{"compound": "metathesis reaction IrH3F3 + BH3 → IrH4F2 + BH2F in the gas phase", "method": "ωB97X-D3(BJ)", "newly formed B–F bond distance in product 2 [Å]": 1.32, "Mayer bond order (MBO) of the newly formed B–F bond in the second product": 1.21, "Hirshfeld partial charge q(B) in the second product [e]": 0.26}
{"compound": "TS for the homogeneous vapor-phase exchange of ligands that converts PtF6 and BCl3 into PtClF5 and BCl2F", "system": "triplet path, step 1 of 2", "method": "ωB97X-D3(BJ)", "d(B–F) for the bond formed by the reaction [Å]": 1.42, "MBO of the B–F bond that forms in the reaction": 0.86}